Calculated properties

r2SCAN ΔSCF on r2SCAN+rVV10 geometries gives a surface Ir atom (bonded to 9 Ir, and to C of the adsorbate; 1.2 Å below the adsorbate-free surface's top heavy atom) beside intact adsorbed pyrrole on Ir(111) slab with a p(2×2) array of O adatoms in threefold fcc positions (¼ monolayer) (coverage 0.98 per nm²) (remark: its lab check passed, but had no case like this; a bond of the surface opens) a binding energy of the Ir 4f7/2 photoemission line (zero at the Fermi level, calibrated using one measured line) of 60.68 eV, an Ir 4f7/2 binding energy shift relative to the substrate peak of -0.13 eV, an initial-state contribution to the Ir 4f7/2 core-level shift relative to the substrate peak of -0.26 eV and a final-state (screening) contribution to the Ir 4f7/2 binding energy shift from the substrate line of 0.13 eV.